DFT-r2SCAN run on BaNiIrGa (R3m) finished: formation energy from the elements = -0.36 eV/atom
DFT-r2SCAN run on Ti6NbIr5 (Cmmm) finished: formation energy from the elements = -0.85 eV/atom
r2SCAN+rVV10 run on BSCCO-2212 (Bi-2212) (Ccc2) finished: formation energy from the elements = -1.95 eV/atom
DFT-r2SCAN run on LaRh2Sb2 (P4/nmm) finished: formation energy from the elements = -0.94 eV/atom
DFT-r2SCAN run on CrZn3 (I4/mmm) finished: formation energy from the elements = -0.01 eV/atom
DFT-r2SCAN run on W3Ni2N (P4132) finished: formation energy from the elements = -0.19 eV/atom
r2SCAN+rVV10 run on C16H13ClO3S (P-1) finished: formation energy from the elements = -0.16 eV/atom
DFT-r2SCAN run on CaTiSb(PO4)3 (R3c) finished: formation energy from the elements = -2.56 eV/atom
DFT-r2SCAN run on LiAgPd2F6 (R3) finished: formation energy from the elements = -1.68 eV/atom
r2SCAN+U run on Li3CoFeO5 (C2/m) finished: formation energy from the elements = -1.78 eV/atom
DFT-r2SCAN run on NbPd4Pt2 (P1) finished: formation energy from the elements = -0.33 eV/atom
DFT-r2SCAN run on LiTlHfF6 (P-31c) finished: formation energy from the elements = -3.41 eV/atom
DFT-r2SCAN run on CrMn6B2 (Immm) finished: formation energy from the elements = -0.10 eV/atom
DFT-r2SCAN run on CaLaMg4 (F-43m) finished: formation energy from the elements = -0.14 eV/atom
r2SCAN+rVV10 run on K4BiH (Cmcm) finished: formation energy from the elements = -0.42 eV/atom
DFT-r2SCAN run on Mg2Ir2Zn (Immm) finished: formation energy from the elements = -0.32 eV/atom
r2SCAN+rVV10 run on Tl3UBr2Cl6 (C2/m) finished: formation energy from the elements = -1.47 eV/atom
r2SCAN+rVV10 run on Tl2HoYSe4 (P2/m) finished: formation energy from the elements = -1.61 eV/atom
r2SCAN+rVV10 run on Mg2In2SeS4 (P-3m1) finished: formation energy from the elements = -1.12 eV/atom
DFT-r2SCAN run on CeFe3B2 (Cmmm) finished: formation energy from the elements = -0.18 eV/atom
DFT-r2SCAN run on Cs4BiPa3O12 (Im-3m) finished: formation energy from the elements = -2.77 eV/atom
DFT-r2SCAN run on Cu15Al4Ge (P4/mmm) finished: formation energy from the elements = -0.14 eV/atom
r2SCAN+rVV10 run on C10H14Cl4 (P21) finished: formation energy from the elements = -0.18 eV/atom
DFT-r2SCAN run on YScSi (I4/mmm) finished: formation energy from the elements = -0.74 eV/atom
r2SCAN+rVV10 run on Ba2ZnSb (Amm2) finished: formation energy from the elements = -0.79 eV/atom
r2SCAN+U+rVV10 run on CuRe2(NH3)4O8 (P-1) finished: formation energy from the elements = -0.96 eV/atom
r2SCAN+rVV10 run on Tl3PbCe3Se8 (R-3m) finished: formation energy from the elements = -1.31 eV/atom
r2SCAN+U run on Li2InCrO4 (I-4m2) finished: formation energy from the elements = -2.15 eV/atom
DFT-r2SCAN run on La4AlSi (R3m) finished: formation energy from the elements = -0.38 eV/atom
DFT-r2SCAN run on MgZrNiZn (F-43m) finished: formation energy from the elements = -0.29 eV/atom
r2SCAN+rVV10 run on Tl2PdI2Br4 (C2/m) finished: formation energy from the elements = -0.58 eV/atom
DFT-r2SCAN run on Na2LaNpS4 (P2/m) finished: formation energy from the elements = -2.03 eV/atom